Calculated properties

r2SCAN meta-GGA gives the potassium sodium titanium oxide KNaTiO<sub>3</sub> in C2/c a net magnetic moment μ of 0.0 μB per atom. r2SCAN meta-GGA predicts that NiCoF6 in R-3 has a net magnetic moment μ of 0.4 μB per atom. r2SCAN meta-GGA predicts that LiNiMnO4 in Imma has a net magnetic moment μ of 0.1 μB per atom. r2SCAN meta-GGA gives LiOsO3 in Pmma a net magnetic moment μ of 0.0 μB per atom. DFT (PBE) predicts that ZrO2 in Imma has a net magnetic moment μ of 0.0 μB per atom. r²SCAN+rVV10 predicts that LiCaCo(OH)<sub>6</sub> in P-31c has a net magnetic moment μ of 0.0 μB per atom. r2SCAN meta-GGA gives the Zr-Ru-Al compound Zr<sub>2</sub>RuAl<sub>3</sub> in P6<sub>3</sub>/mmc a net magnetic moment μ of 0.1 μB per atom. r2SCAN meta-GGA gives elpasolite Cs<sub>2</sub>KAlF<sub>6</sub> in Fm-3m a net magnetic moment μ of 0.0 μB per atom. DFT (PBE) predicts that the lithium zinc germanide LiZnGe in P-6m2 has a net magnetic moment μ of 0.0 μB per atom. DFT (PBE) predicts that skutterudite CoP<sub>3</sub> has a net magnetic moment μ of 0.0 μB per atom. r2SCAN meta-GGA predicts that TbSF in P4/nmm (remark: 4f moments left out) has a net magnetic moment μ of 0.0 μB per atom. r2SCAN meta-GGA gives the Na-Hg-In compound NaHgIn in P6<sub>3</sub>/mmc a net magnetic moment μ of 0.0 μB per atom. DFT (PBE) gives the Fe-Co compound Fe<sub>5</sub>Co<sub>3</sub> in Im-3m a net magnetic moment μ of 2.3 μB per atom. r2SCAN meta-GGA gives the rubidium silver palladium fluoride RbAgPd<sub>2</sub>F<sub>6</sub> in Pmn2<sub>1</sub> a net magnetic moment μ of 0.0 μB per atom. r2SCAN meta-GGA gives Li<sub>3</sub>SbS<sub>4</sub> in P-43m a net magnetic moment μ of 0.0 μB per atom. DFT (PBEsol) gives the potassium copper arsenide KCu<sub>6</sub>As<sub>3</sub> in Cm a net magnetic moment μ of 0.0 μB per atom. r²SCAN+rVV10 predicts that the cesium lead fluoride CsPb<sub>2</sub>F<sub>5</sub> in P-3m1 has a net magnetic moment μ of 0.0 μB per atom. r2SCAN meta-GGA gives the lanthanum cobalt nickel carbide La<sub>2</sub>Co<sub>6</sub>Ni<sub>11</sub>C<sub>3</sub> in R-3m a net magnetic moment μ of 0.6 μB per atom. r²SCAN+rVV10 gives the cesium thallium chloride CsTlCl<sub>2</sub> in Fm-3m a net magnetic moment μ of 0.0 μB per atom. r2SCAN meta-GGA predicts that Tl2MgZnF6 in P4/mmm has a net magnetic moment μ of 0.0 μB per atom. r2SCAN meta-GGA predicts that the indium aluminum fluoride InAlF<sub>6</sub> in P2<sub>1</sub>/c has a net magnetic moment μ of 0.0 μB per atom. DFT (PBE) gives the Fe-Pd-Pt compound FePdPt in Imm2 a net magnetic moment μ of 1.2 μB per atom. HSE06 hybrid DFT gives TmBS<sub>3</sub> in P6<sub>3</sub>/m (remark: 4f moments left out) a net magnetic moment μ of 0.0 μB per atom. DFT (PBE) gives the lanthanum iridium boride LaIr<sub>2</sub>B<sub>2</sub> in Fddd a net magnetic moment μ of 0.0 μB per atom.